formula, symmetry, case, experiment, method, remark, result
GeSi5, Imm2, -2.25% uniaxial strain along [010], -, DFT (r2SCAN), -, strain energy per atom 5.734 meV/atom; uniaxial tensile stress (negative in compression) -3.997 GPa
Sr3Ga3Ge2SbO14, P321, -, -, TPSS, doubtful: it includes the strain energy of another functional's geometry, heat of formation -2.19 eV per atom
SiO2, P6322, -, "SiO2 (quartz, P3121): refractive index 1.553 (at 589.3 nm, 293 K); SiO2 (α-quartz, P3121): exciton binding energy 0.6 eV (single crystal, approximate, absorption edge minus first exciton peak)", G0W0+BSE, -, lowest direct exciton binding energy 1.485 eV; refractive index n at 589 nm with electron-hole interaction 1.488
BaSr2S3, Immm, -, -, hybrid DFT (HSE06), -, calculated band gap 2.67 eV